With PBE+D4, we obtain for a 2D sheet of GaAl2In3Se4Te2 an electron affinity of 4.00 eV.
Calculations on a sheet of ZrSSe (+2% biaxial strain in its plane) with DFT-PBEsol (remark: doubtful) yield an electron affinity of 5.09 eV.
With DFT-PBEsol, we obtain for a 2D sheet of MgGeI4 (constrained to the CdGeI4 lattice) an electron affinity of 3.47 eV.
With DFT-PBEsol, we obtain for a sheet of W3S4Se2 (+1.5% biaxial strain in its plane) (remark: doubtful) an electron affinity of 3.69 eV.
With optB88-vdW, we obtain for a 2D sheet of AsSbSeTe2 an electron affinity of 4.43 eV.
Calculations on a sheet of ZrSnS4 with DFT (LDA) yield an electron affinity of 6.52 eV.
Calculations on a 2D sheet of MoSeTe with rSCAN (remark: doubtful) yield an electron affinity of 4.94 eV.
Calculations on a 2D sheet of zirconium diselenide with optB88-vdW yield an electron affinity of 5.28 eV.